Simulation summary

Crystal; Symmetry; Case; Method; Remark; Result
amorphous Ga2O3; -; "O atom (bonded to 3 Ga; 2.86 Å from the defect) at an O vacancy (charge 0; the missing O was bonded to 2 Ga; nearest metals Ga at 1.4 Å, Ga at 1.6 Å, Ga at 2.7 Å, Ga at 3.6 Å and Ga at 3.6 Å)"; DFT (r2SCAN); "not checked against measurements; a learned potential made the glass; with the core hole its sign may differ"; "O 1s binding energy shift in the initial-state approximation, relative to the O mean in the pristine film 0.70 eV; O 1s binding energy shift without final-state effects, relative to the same atom in the absence of the defect 0.24 eV"
In-Zn-O in the amorphous phase (In:Zn at. ratio 1:2); -; "O atom (bonded to 4 Zn; 3.05 Å from the defect) at an O vacancy (charge +2; the missing O was bonded to 2 In and 2 Zn; nearest metals Zn at 2.2 Å, In at 2.5 Å, Zn at 2.6 Å, In at 2.6 Å and Zn at 3.3 Å)"; LAK on r2SCAN geometries; "such values missed their lab check; a learned potential made the glass"; ¹⁷O C_Q -3.07 MHz
Al₂SiO₅ in the amorphous state; -; reaction Al-O + H2 → Al-H + H-O of one molecule with one Al-O bond, at one 1.7 Å bond picked for a low transition state and for a low product, with the attacked Al bonded to 4 O, and the leaving O to 2 Al at an angle of 126° to the bond, in the product; r2SCAN+rVV10; "a learned potential made the glass; the attacked bond doesn't fully break"; "atoms-in-molecules (AIM) charge on the Al undergoing attack 2.48 e; AIM charge on the departing oxygen atom -1.52 e; Bader charge of the molecule-derived attacking H -0.76 e; Bader charge on the transferred H atom 0.67 e"
S in place of Co at the CoSi(001) (B20)/Ta(110) (bcc) coincidence interface; -; 1 solute per 1.15 nm², 6:15 surface unit cell match, twist angle 1°, Ta strain 2.7% and -3.2%; DFT (r2SCAN); "this method missed its lab check; an idealized interface, with no sites tried inside the Ta; r2SCAN probably overstates its magnetism; a lower, rearranged form isn't counted; the host has moments that may be an artifact; the interface was relaxed in a higher electronic state; a lower, rearranged form on a fracture surface isn't counted; the conductor would break within itself first"; "Rice-Wang change in work of separation per solute atom, solute on the CoSi fracture surface (negative if embrittling) -0.84 eV; change in ideal work of separation per unit area on solute segregation, solute remaining on the CoSi surface -0.12 J/m²"
wurtzite Al₀.₇₅Sc₀.₂₅N with Hf on 2.08% of the cation sites and C on 2.08% of the anion sites; -; σ = 0, Al₃₅Sc₁₂HfCN₄₇ SQS (one configuration), lowest path found for P reversal of 48 f.u., no constraint on the path; r2SCAN+rVV10; -; "volume per cation site (TS) 22.87 Å3; c/a ratio at the saddle point 1.522; calculated band-gap energy (at the transition state) 2.98 eV"
Sn adatom defect on a suspended 1T-PtSe₂ monolayer; -; -; hybrid DFT (HSE06); such sites, shapes and spins missed their lab check; "z(Sn) − z(outer atomic plane), charge state q = +1 1.55 Å; atomic charge of Sn by Bader partitioning, total charge +1 0.98 e; net spin magnetic moment (q = 0) 0.0 μ_B; minimum Sn–Pt distance for defect charge 0 2.68 Å; z(Sn) − z(outer atomic plane), charge state q = 0 1.36 Å; atomic charge of Sn by Bader partitioning, total charge 0 0.89 e"
HfZrO₄; Pc; complex of lanthanum on the zirconium site and titanium on the hafnium site, polar orthorhombic phase, Hf and Zr in alternate (001) planes, charge 0, spin 1/2, about C1 symmetry, nucleus: La with 8 O at 2.31 to 2.82 Å, part of the defect, 4.44 Å from the atom with the most spin; hybrid DFT (HSE06); "a lower, rearranged state exists; the isotropic part lacks core polarization"; "isotropic hyperfine constant a_iso of ¹³⁹La 65.2 MHz; lanthanum-139 axial hyperfine parameter b (with A∥ = a + 2b) 26.4 MHz"
α-cristobalite SiO2(101) with 4.9 single silanols per nm²; -; gain peak (mostly the Hf-H stretch of HfH bonded to two Cl and two O) in the infrared difference spectrum (after less before, reacting groups only, field normal to the surface, 20 cm-1 line width) of the step O-HfCl3* + H2 → O-HfHCl2* + HCl (earlier: HfCl4 binds at O-H and loses Cl as HCl), 1.6 nm² cell; r2SCAN+rVV10; "such values missed their lab check in r2SCAN+rVV10; the product may have lower forms"; ω_harm 1680 cm^-1
amorphous In-Ga-Zn oxide (In:Ga:Zn = 1:2:1); -; Ga atom (bonded to 5 O at 1.82 to 2.01 Å), defect-free, quenched sample 8; HSE06 on r2SCAN geometries; "such values missed their lab check; a learned potential made the glass"; ⁷¹Ga quadrupolar coupling constant C_Q -19.2 MHz
bare GaAs(110); -; "band of the rock of CH3 bonded to Si (mixed with the antisymmetric Si-C stretch of CH3 bonded to Si; the 2nd highest in wavenumber of 3 such; 2 modes per cell) at the reacting site after the step SiMe3(NMe2) → SiMe3* + NMe2*, 1.4 nm² cell"; rev-vdW-DF2; the product may have lower forms; mean harmonic wavenumber weighted by IR intensity 734 cm^-1
Si-O bond scission in SiF₃-OZr(OH)₃ (Zr silicate cluster model) by aqueous F⁻; -; associative pathway, 3 additional explicit waters, etchant concentration 1 mol/L; ωB97M-V/C-PCM//B3LYP-D4; "this method missed its lab check; the change with temperature is unreliable; the metal has fewer neighbors than in many solids, so may react far more easily than its film; the metal may hold too few waters; forms with a further bridge, which can be much lower, were left out"; per-bond log10 TST rate (rate in s⁻¹) for 1 M etchant at T = 80 °C 6.6
Ga-Zn-O in the amorphous phase (Ga:Zn at. ratio 2:1); -; "O atom (bonded to 1 Ga and 2 Zn; 3.89 Å from the defect) at an O vacancy with two H 3.4 and 5.8 Å away (charge +2; as one H on metal and a hydroxyl; the missing O was bonded to 2 Ga and 1 Zn; the metals nearest to the vacant site are Ga at 1.7 Å, Ga at 2.0 Å, Zn at 2.2 Å, Ga at 3.3 Å and Zn at 3.4 Å)"; DFT (r2SCAN); "such values missed their lab check; a learned potential made the glass; includes a lasting rearrangement of the glass"; "¹⁷O C_Q 5.43 MHz; EFG tensor asymmetry 0.24"
H interstitial in amorphous In-Si-O (In:Si = 14:1); -; 152-atom supercell, sample 4; DFT (r2SCAN); "a learned potential made the glass; not checked against measurements; the RPA puts such levels lower in energy; the trap may ionise in a larger cell"; depth of the thermodynamic transition level ε(+1/-1) below the CBM, using the most stable site for each charge -1.02 eV
amorphous In-Ga-Zn-O (In:Ga:Zn = 2:1:2); -; "O atom (bonded to 2 In and 2 Zn; 3.44 Å from the defect) at an O vacancy (charge 0; the missing O was bonded to 2 Ga and 1 Zn; nearest metals Ga at 1.3 Å, Zn at 1.9 Å, Ga at 2.7 Å, Zn at 2.8 Å and In at 3.4 Å)"; LAK on r2SCAN geometries; "such values missed their lab check; a learned potential made the glass; includes a lasting rearrangement of the glass"; ¹⁷O C_Q -2.30 MHz
reaction of GeH(OCH₃)₃ with CH₃OH to form Ge(OCH₃)₄ and H₂ in the gas phase; -; -; PBE0-D3(BJ)//ωB97X-D3(BJ); the same calculation in ωB97M-V missed its lab check on activation energies; enthalpic barrier at 298 K from infinitely separated reactants along the singlet reaction path 124.9 kJ mol⁻¹
amorphous In-Ga oxide (In:Ga = 1:1); -; "O atom (bonded to 1 In and 2 Ga; 3.39 Å from the defect) at an O vacancy (charge +2; the missing O was bonded to 2 In and 1 Ga; nearest metals In at 2.3 Å, In at 2.4 Å, Ga at 3.3 Å, In at 3.4 Å and In at 3.6 Å)"; DFT (r2SCAN); "not checked against measurements; a learned potential made the glass; without the cell's charged background, about 0.2 eV higher per unit of positive charge; with the core hole its sign may differ"; "O 1s binding energy shift in the initial-state approximation, relative to the O mean in the pristine film -0.12 eV; O 1s binding energy shift without final-state effects, relative to the same atom in the absence of the defect -0.14 eV"
rutile SnO₂; -; osmium on the tin site, charge +1, spin 3/2, about D2h symmetry, nucleus: O with 3 Sn at 2.05 to 2.08 Å, 3.79 Å from the atom with the most spin, mean of 4 alike; r2SCAN on HSE06 geometries; in a test radical the isotropic part was over 25% off the all-electron value; "¹⁷O isotropic hyperfine coupling constant -3.62 MHz; ¹⁷O anisotropic HFCC A_aniso (A∥ = A_iso + 2A_aniso) -0.57 MHz"
gas-phase reaction Ir(C5Me5)(cod) → Ir(cod) + C5Me5; -; cod: 1,5-cyclooctadiene; a collision-limit estimate on ωB97M(2)//PBE0-D3(BJ); "not checked against measurements; far from the other functionals"; "log10 of the upper limit to the high-pressure-limit rate constant (s⁻¹) at 200 °C -37.0; log10 of the upper limit to the high-pressure-limit rate constant (s⁻¹) at 300 °C -26.9; log10 of the upper limit to the high-pressure-limit rate constant (s⁻¹) at 400 °C -19.9"
V-doped 2H-WSe₂ (P63/mmc, 12.5% of W sites substituted, 2.0×10²¹ cm⁻³); -; non-SOC calculation, bulk layered phase, ordered array of charge-neutral dopants, undoped lattice constants from r2SCAN+rVV10; TASK on r2SCAN+rVV10 geometries; not checked against measurements; "VBM shift upon doping, with host-core alignment 0.225 eV; retained spectral weight at the valence band maximum (VBM) 81 %; V-projected weight of the valence-band edge 22 %; VBM spin splitting (minority − majority) 0.397 eV; CBM shift upon doping, with host-core alignment 0.056 eV; retained spectral weight at the conduction band minimum (CBM) 91 %"
6-layer stack of BN in Ab Bc Ab Ca Bc Ca stacking; -; stacking sequence read from the bottom up, capital letters denote anions; HSE06 on r2SCAN+rVV10 geometries; not checked against measurements; "layer 5 character of the conduction-band minimum (bottom layer = 1) 5 %; layer 6 character of the conduction-band minimum (bottom layer = 1) 1 %"
pre-reaction complex of the gas-phase protolysis Ta(OH)₂Br₃ + H₂O → Ta(OH)₃Br₂ + HBr; -; 2S+1 = 1; ωB97X-D3(BJ); -; "ΔS(298 K, 1 bar) relative to separated reactants -125.9 J/(mol K); Hirshfeld charge of the first reactant fragment -0.20 e"
AlN; -; phosphorus on the aluminum site, charge 0, C3v symmetry, atom: the defect's P, with 3 N as neighbours; PBEsol at r2SCAN's lattice; -; highest local vibrational mode (LVM) frequency with only this atom allowed to move 457 cm^-1
gas-phase reaction between WOF₄ and Si₂H₆ yielding the addition product W(SiH₃O)(SiH₃)F₄; -; -; transition-state theory with Eckart tunneling on CCSD(T)//ωB97X-D3(BJ) (ωB97X-V for some structures); "not checked against measurements; may be far slower at low pressure; its basis overbinds saddles with such heavy atoms, so the barrier is probably too low"; "log10 k at 100 °C (high-pressure limit, k in cm³ molecule⁻¹ s⁻¹) -38.4; log10 k at 200 °C (high-pressure limit, k in cm³ molecule⁻¹ s⁻¹) -33.3; log10 k at 300 °C (high-pressure limit, k in cm³ molecule⁻¹ s⁻¹) -30.0; log10 k at 400 °C (high-pressure limit, k in cm³ molecule⁻¹ s⁻¹) -27.6"
amorphous HfO2 on amorphous In3GaZn2O8; -; "O atom (bonded to 1 Zn at 1.95 Å and 2 Hf at 2.09 to 2.16 Å; 3.1 Å from the defect's centre; 0.2 Å into the amorphous HfO2 from the interface) at interstitial O (charge -2; 0.8 Å into the amorphous In3GaZn2O8 from the interface) in a stack"; HSE06 ΔSCF; "atoms' shifts narrowly missed their lab check; one small model of the interface; includes a wider rearrangement of the stack"; ΔE_B(O 1s) referenced to the average line position inside the a-HfO₂ layer without the defect -0.29 eV
amorphous In-Ga-Zn-O (In:Ga:Zn = 3:1:2); -; "O atom (of a hydroxyl; neighbours In at 2.08 Å (which has 6 O), In at 2.13 Å (6 O), Zn at 2.15 Å (5 O); H at 1.005 Å; 1.01 Å from the defect) at interstitial H (charge +1; as a hydroxyl; nearest metals In at 2.5 Å, Ga at 2.5 Å, In at 2.6 Å, In at 2.7 Å and Zn at 2.8 Å)"; LAK on r2SCAN geometries; "such values missed their lab check; a learned potential made the glass"; "¹⁷O C_Q -4.57 MHz; EFG tensor asymmetry 0.51"
the aqueous cleavage of the Si-O bond of SiF3-OSiH3 (a cluster model of SiO2) by H3PO4; -; 2 further explicit waters, etchant at 1 mol/L, associative path; PBE0-D3(BJ)/SMD//B3LYP-D4; "this method missed its lab check; the change with temperature is unreliable"; "per-bond log10 TST rate (rate in s⁻¹) for 1 M etchant at T = 80 °C 3.3; per-bond log10 TST rate (rate in s⁻¹) for 1 M etchant at T = 160 °C 3.3"
2H-WS2; P63/mmc; vacancy of W next to interstitial H, 2H polytype, at the measured lattice, charge -1, Cs symmetry, local vibrational mode: the highest of 3, mainly a stretch of S-H; DFT (PBEsol); the ground state's spin is unsure; harmonic vibrational wavenumber 2404 cm^-1
Ga-Zn-O in the amorphous phase (Ga:Zn at. ratio 5:1); -; "Ga atom (bonded to 4 O; 3.46 Å from the defect) at an O vacancy (charge +2; the missing O was bonded to 2 Ga and 1 Zn; nearest metals Ga at 2.1 Å, Ga at 2.5 Å, Zn at 2.6 Å, Ga at 2.9 Å and Ga at 3.3 Å)"; HSE06 on r2SCAN geometries; "such values missed their lab check; a learned potential made the glass; includes a lasting rearrangement of the glass"; ⁷¹Ga quadrupolar coupling constant C_Q -8.0 MHz
pristine Rh(111); -; ordered monolayer of the thiol C11H25NS (R-SH → RS* + ½ H2, R = 11-aminoundecyl), surface density 4.02 molecules per nm², 1 in each cell; rev-vdW-DF2; -; "count of tail torsion angles in the gauche state 0 per cell; mean number of adsorbate–substrate bonds 3 per molecule; mean d(S_mol–Rh_surf) 2.49 Å"
HCl-dosed clean amorphous InGaZnO₄, 6.0 HCl/nm²; -; recoil ejection of GaCl from the surface, kick along the outward normal to the group GaCl as a whole with ligands that it shared with its neighbours, which has 4 Ga-O and 1 Cl-Zn bonds to the surface and whose Ga lies 3.52 Å below the highest atom, 1.16 nm² cell at 0 K, one trajectory after a recoil of 14.28 eV, the departing fragment being the kicked atoms with any ligands that hung on them, less any that have broken away; r2SCAN molecular dynamics; "may be off, as the trajectory didn't conserve energy well; a learned potential made the glass"; "peak retarding force on the leaving fragment 5.28 eV/Å; vertical rise of the escaping fragment at the force maximum 1.45 Å"
GaN; -; complex of beryllium on the gallium site and magnesium on the gallium site, charge -1, spin 1/2, about C1 symmetry, nucleus: Mg with 4 N at 2.01 to 2.21 Å, part of the defect, 2.21 Å from the atom with the most spin; hybrid DFT (HSE06); -; "C_Q(²⁵Mg) 16.2 MHz; asymmetry parameter of the electric-field-gradient (EFG) tensor 0.16; Voronoi spin population of the atom 0.033 electrons; net s-electron spin within the atom's projector augmented-wave sphere -0.001 electrons; PAW-sphere p spin population of the atom 0.009 electrons; d-projected spin magnetization within the atom's PAW sphere 0.004 electrons"
MgO; -; lead on the magnesium site, charge +1, spin 1/2, about Oh symmetry, nucleus: Mg with 6 O at 2.06 to 2.16 Å, 3.06 Å from the atom with the most spin, mean of 12 alike; hybrid DFT (HSE06); the isotropic part lacks core polarization; "isotropic part of the ²⁵Mg hyperfine tensor 0.61 MHz; b(²⁵Mg) = (A∥ − a)/2 -0.06 MHz"